Simulation summary

ωB97M(2)//PBE0-D3(BJ) gives the gas-phase reaction PCl4 → PCl3 + Cl a bond dissociation enthalpy, ΔH_298 of 83.4 kJ/mol.
ωB97M(2)//PBE0-D3(BJ) predicts that the gas-phase reaction SbCl2Br → SbCl2 + Br has a bond dissociation enthalpy, ΔH_298 of 273.6 kJ/mol.
ωB97M(2)//PBE0-D3(BJ) predicts that the gas-phase reaction Ga(NEtMe)3 → Ga(NEtMe)2 + NEtMe (remark: not checked against measurements) has a bond dissociation enthalpy, ΔH_298 of 313.9 kJ/mol.
CCSD(T)//PBE0-D3(BJ) predicts that the gas-phase reaction Rh(allyl)(cod) → Rh(allyl) + cod (cod: 1,5-cyclooctadiene) (remark: not checked against measurements) has a bond dissociation enthalpy, ΔH_298 of 300.8 kJ/mol.
r2SCAN-D4//PBE0-D3(BJ) gives the gas-phase reaction GeMe3(Me-amd) → GeMe3 + Me-amd (Me-amd: N,N'-dimethylacetamidinato) (remark: not checked against measurements) a bond dissociation enthalpy, ΔH_298 of 300.1 kJ/mol.
ωB97M(2)//PBE0-D3(BJ) gives the gas-phase reaction ZrCl2(NMe2)2 → ZrCl2(NMe2) + NMe2 (remark: not checked against measurements) a bond dissociation enthalpy, ΔH_298 of 376.9 kJ/mol.
ωB97M-V//PBE0-D3(BJ) predicts that the gas-phase reaction Cu(hfac)2(NH3) → Cu(hfac)2 + NH3 (hfac: hexafluoroacetylacetonato) (remark: this method missed its lab check) has a bond dissociation enthalpy, ΔH_298 of 62.0 kJ/mol, a reaction Gibbs free energy at 298 K and 1 bar of 26 kJ/mol, a reaction Gibbs free energy at 500 K and 1 bar of 1 kJ/mol and a reaction Gibbs free energy at 700 K and 1 bar of -24 kJ/mol.
r2SCAN-D4//PBE0-D3(BJ) predicts that the gas-phase reaction PHMe2 → PMe2 + H has a bond dissociation enthalpy, ΔH_298 of 319.2 kJ/mol.
PBE0-D3(BJ) gives the gas-phase reaction PH2Br → PH2 + Br a bond dissociation enthalpy, ΔH_298 of 269.1 kJ/mol and an entropy change of the reaction at 298 K and 1 bar of 120 J/(mol K).
ωB97M-V//PBE0-D3(BJ) predicts that the gas-phase reaction GaMe2(NHtBu) → GaMe2 + NHtBu (remark: not checked against measurements) has a bond dissociation enthalpy, ΔH_298 of 360.7 kJ/mol, a reaction Gibbs free energy at 298 K and 1 bar of 303 kJ/mol, a reaction Gibbs free energy at 500 K and 1 bar of 263 kJ/mol and a reaction Gibbs free energy at 700 K and 1 bar of 223 kJ/mol.
CCSD(T)//PBE0-D3(BJ) predicts that the gas-phase reaction W(CO)5(CNMe) → W(CO)4(CNMe) + CO (CNMe: methyl isocyanide) has a bond dissociation enthalpy, ΔH_298 of 180.8 kJ/mol.
r2SCAN-D4//PBE0-D3(BJ) predicts that the gas-phase reaction SiH3Cl → SiH2Cl + H has a bond dissociation enthalpy, ΔH_298 of 364.6 kJ/mol.
r2SCAN-D4//PBE0-D3(BJ) gives the gas-phase reaction ScCp2(vinyl) → ScCp2 + vinyl (remark: not checked against measurements) a bond dissociation enthalpy, ΔH_298 of 282.2 kJ/mol.
ωB97M-V//PBE0-D3(BJ) gives the gas-phase reaction ZnMeEt → ZnMe + Et (remark: this method missed its lab check) a bond dissociation enthalpy, ΔH_298 of 281.5 kJ/mol, a reaction Gibbs free energy at 298 K and 1 bar of 233 kJ/mol, a reaction Gibbs free energy at 500 K and 1 bar of 199 kJ/mol and a reaction Gibbs free energy at 700 K and 1 bar of 165 kJ/mol.
ωB97M(2)//PBE0-D3(BJ) gives the gas-phase reaction Fe(CO)4(CNMe) → Fe(CO)4 + CNMe (CNMe: methyl isocyanide) (remark: this method missed its lab check; far from the other functionals; a ground state's spin is unsure) a bond dissociation enthalpy, ΔH_298 of 278.9 kJ/mol.
ωB97M(2)//PBE0-D3(BJ) predicts that the gas-phase reaction TeHEt → TeH + Et (remark: spin-orbit coupling is treated only roughly) has a bond dissociation enthalpy, ΔH_298 of 218.7 kJ/mol.
CCSD(T)//PBE0-D3(BJ) gives the gas-phase reaction SnH2(NMe2)2 → SnH(NMe2)2 + H a bond dissociation enthalpy, ΔH_298 of 296.6 kJ/mol.
PBE0-D3(BJ) gives the gas-phase reaction SnCl3(StBu) → SnCl3 + StBu (remark: not checked against measurements) a bond dissociation enthalpy, ΔH_298 of 269.7 kJ/mol and an entropy change of the reaction at 298 K and 1 bar of 182 J/(mol K).
r2SCAN-D4//PBE0-D3(BJ) gives the gas-phase reaction Ir(Me-amd)3 → Ir(Me-amd)2 + Me-amd (Me-amd: N,N'-dimethylacetamidinato) (remark: not checked against measurements) a bond dissociation enthalpy, ΔH_298 of 248.9 kJ/mol.
PBE0-D3(BJ) predicts that the gas-phase reaction TiCp2(NEtMe)2 → TiCp2(NEtMe) + NEtMe (remark: not checked against measurements) has a bond dissociation enthalpy, ΔH_298 of 166.1 kJ/mol and an entropy change of the reaction at 298 K and 1 bar of 230 J/(mol K).
ωB97M-V//PBE0-D3(BJ) gives the gas-phase reaction ScI2 → ScI + I (remark: not checked against measurements; spin-contaminated; a ground state's spin is unsure) a bond dissociation enthalpy, ΔH_298 of 344.6 kJ/mol, a reaction Gibbs free energy at 298 K and 1 bar of 315 kJ/mol, a reaction Gibbs free energy at 500 K and 1 bar of 294 kJ/mol and a reaction Gibbs free energy at 700 K and 1 bar of 272 kJ/mol.
r2SCAN-D4//PBE0-D3(BJ) predicts that the gas-phase reaction TaF5(SMe2) → TaF5 + Me2S (remark: not checked against measurements) has a bond dissociation enthalpy, ΔH_298 of 95.1 kJ/mol.
ωB97M-V//PBE0-D3(BJ) predicts that the gas-phase reaction Ta(OH)3 → Ta(OH)2 + OH (remark: not checked against measurements; spin-contaminated; a ground state's spin is unsure) has a bond dissociation enthalpy, ΔH_298 of 509.1 kJ/mol, a reaction Gibbs free energy at 298 K and 1 bar of 469 kJ/mol, a reaction Gibbs free energy at 500 K and 1 bar of 442 kJ/mol and a reaction Gibbs free energy at 700 K and 1 bar of 416 kJ/mol.
PBE0-D3(BJ) predicts that the gas-phase reaction Sc(iBu)Cl2 → ScCl2 + iBu (remark: not checked against measurements) has a bond dissociation enthalpy, ΔH_298 of 280.1 kJ/mol and an entropy change of the reaction at 298 K and 1 bar of 185 J/(mol K).